Computed values

CrSe2Ti in P-31m, #162; PBEsol+SOC (remark: doubtful); net magnetic moment: 0.56 μB per atom
rutile molybdenum dioxide in P4_2/mnm, #136, shear strain of +2.4% between the [110] and [001] directions; r²SCAN; net magnetic moment: 0.67 μB per atom